{"formula": "ScNi2", "sg": "Fd-3m", "xc": "BLYP", "Sc spin moment [Bohr magnetons]": 0.00, "Ni spin moment [Bohr magnetons]": 0.00}
{"formula": "hexagonal Sc2Al intermetallic", "sg": "P63/mmc", "xc": "PBE+D3", "Sc spin moment [Bohr magnetons]": 0.00}
{"formula": "hcp Sc", "xc": "r2SCAN meta-GGA", "Sc spin moment [Bohr magnetons]": 0.45}